Simulation summary

* gaseous Ti(C6H10NO2)2(OtBu)2 (C6H10NO2 has SMILES CC([O-])=CC(=O)N(C)C), from the crystal with space group C2/c, 2 formula units per primitive cell: rev-vdW-DF2 dipole moment 7.77 D, mean Ti-O bond length 1.974 Å
* gas-phase reaction SiH3(OH) → SiH2 + H2O: r2SCAN-D4//PBE0-D3(BJ) (remark: not checked against measurements) reaction enthalpy at 298 K 326.7 kJ/mol
* Si(100)-(2×1) with every dimer capped by one OH and one H, the OH groups aligned on one side of the row, Hf atom (bonded to 4 I, and to O of the surface) of intact adsorbed HfI4, adsorbed at a surface density of 0.85 × 10¹⁴ per cm²: r2SCAN on r2SCAN+rVV10 geometries Bader charge of Hf (ground state) 2.08 e
* baddeleyite-type HfO2, N interstitial defect (N_i), net spin moment: 1 μB for charge 0, 0 μB for charge -1: DD-r2SCAN (remark: such barriers missed their lab check, and real ones can be far lower) classical capture barrier from the configuration-coordinate curves (electron capture at charge 0) 0.76 eV, Marcus capture barrier (electron capture at charge 0) 0.43 eV